Calculated properties

Compound, Space group, Case, Functional, Result
chalcopyrite silver aluminum ditelluride, -, -, PET-MAD-S 1.6 (machine-learned potential), lowest ω_opt(Γ) (< 0 if imaginary) 35.90 cm-1
Mg2ZnAs2, P3m1, -1.5% biaxial strain in the (0001) plane, PET-MAD-S 1.6 (machine-learned potential), strain energy 4.303 meV per atom; avg. in-plane stress (+ = tension) -2.357 GPa